Simulation summary

Calculations on the neutral point defect V_Al (site 2 of 3) in ordered AlP0.4Sb0.6 in I-4m2, No. 119 (50 atoms/cell) with mBJ yield a net spin magnetic moment per cell of 1 μ_B and a maximum local spin moment of 0.077 μ_B.
With HSE12, we obtain for a 2D form of Ti2TeSe6 in C2/m, No. 12 (N = 3 layers) a calculated minimum direct energy gap of 0.838 eV.
With hybrid DFT (HSE06), we obtain for Ti2ZnMnO6 in R3, No. 146 a calculated widest band gap in the vicinity of the Fermi level of 3.197 eV, a calculated gap between the highest occupied and lowest unoccupied levels of 3.197 eV and a maximum local spin moment of 4.325 μ_B.
With DFT (r2SCAN), we obtain for a (100) film of Ca2Pd2Bi (about 8 Å thick (on the ordered crystal's own axes)) (remark: doubtful) a density of states within about 0.2 eV of the Fermi energy of 0.315 states/eV per atom.